First-principles data

- C12H14N2O2Te4 (P21/c): HSE06+D3 mean distance from the Te site to its first shell of neighbours 2.045 Å
- K2PbSnGeTe4 (Cm): r2SCAN meta-GGA mean distance from the Te site to its first shell of neighbours 3.137 Å
- NaHgTe (C2/m): GGA-PBEsol mean distance from the Te site to its first shell of neighbours 2.693 Å
- monoclinic Sc₂Ge₂Te₇ (C2/m): r2SCAN meta-GGA mean distance from the Te site to its first shell of neighbours 2.629 Å
- monoclinic Sn₃Nb₂Te₁₀ (C2/m): r2SCAN+D3(BJ) mean distance from the Te site to its first shell of neighbours 2.900 Å
- C8H7SbTe2 (P21): r2SCAN+D3(BJ) mean distance from the Te site to its first shell of neighbours 2.127 Å
- Sn2Cr3Te8 (C2/m): GGA-PBEsol mean distance from the Te site to its first shell of neighbours 2.804 Å
- monoclinic BaTeCl (C2/m): r2SCAN meta-GGA mean distance from the Te site to its first shell of neighbours 2.770 Å
- monoclinic LiSeAsTe (Cm): r2SCAN meta-GGA mean distance from the Te site to its first shell of neighbours 2.548 Å
- ZnHgTe2 (P21/m): rev-vdW-DF2 mean distance from the Te site to its first shell of neighbours 2.770 Å
- monoclinic CsHTe (P2₁/m): HSE06 hybrid DFT mean distance from the Te site to its first shell of neighbours 1.665 Å
- monoclinic Ca₆LiNa₂N₃Te₃ (C2/m): r2SCAN meta-GGA mean distance from the Te site to its first shell of neighbours 3.359 Å
- monoclinic BiSbTe₃ (C2/m): HSE06+D3 mean distance from the Te site to its first shell of neighbours 3.085 Å